DFT results

| crystal | space group | theory | result |
|---|---|---|---|
| Tm$_{10}$S$_{19}$ | P4$_{2}$/n | r²SCAN | atomic volume 19.5 Å³ per atom |
| Pt$_{5}$NiFe$_{4}$ | P4/mmm | r²SCAN | real permittivity ε′ at 633 nm 1.1; imaginary permittivity ε″ at 633 nm 29 |
| SnZrSb | Fddd | r²SCAN | unscreened free-carrier plasma energy ħω_p 3.12 eV; minimum unscreened plasma energy over polarizations 2.55 eV; first (lowest) plasmon energy 15.78 eV; solar absorptance at zero transmittance 45 %; VLT (10 nm film) 19 %; width of the photon-energy range with hyperbolic dispersion 0.00 eV |
| Sn$_{6}$CaSr$_{2}$ | C2/m | r²SCAN | shear modulus 13.5 GPa; Young's modulus 36.2 GPa; negative ratio of transverse to axial strain 0.34; D$_{calc}$ 5.51 g cm⁻³; bulk modulus under hydrostatic loading 36.8 GPa; A^U 0.99 |
| CaPd2Si2 | I4/mmm | r²SCAN | resistivity–mean free path product along the worst axis 11.6 ×10⁻¹⁶ Ω m² |
| PtNi$_{3}$Y$_{2}$P$_{4}$ | P$\bar{4}$m2 | r²SCAN | plasma energy 3.93 eV; Fermi-surface rms average of v$_{F}$ 5.07 ×10⁵ m/s; resistivity–mean free path product (ρλ) 17.3 ×10⁻¹⁶ Ω m²; lowest Drude plasma frequency 3.16 eV; highest plasma frequency ω$_{p}$ in any direction 4.26 eV; ρλ product along the best axis 14.1 ×10⁻¹⁶ Ω m² |
| Ag$_{4}$SbSe | P4/mmm | r²SCAN | resistivity–mean free path product along the worst axis 105 ×10⁻¹⁶ Ω m² |
| ZrPu$_{2}$Tl$_{3}$S$_{6}$ | C2/m | r2SCAN+rVV10 | m(Pu) 4.89 μB; m(Zr) 0.19 μB |